DFT results

formula & symmetry & method & remark & result \\
\hline
AsBaCdF & P4/nmm & r2SCAN meta-GGA & - & volumetric mass density 6.08 g/cm3; energy relative to competing phases -21 meV atom⁻¹; cohesion energy 3.80 eV per atom \\
L21 Co2SiTi & - & r2SCAN, with the LDA for the positron & - & defect-free positron lifetime τ_bulk 102.2 ps \\
CdS4Sr3 & P-43m & r2SCAN meta-GGA & - & bulk modulus B 39 GPa \\
praseodymium oxybromide & P4/nmm & HSE06 hybrid DFT & 4f levels left out & computed minimum direct band gap 5.52 eV \\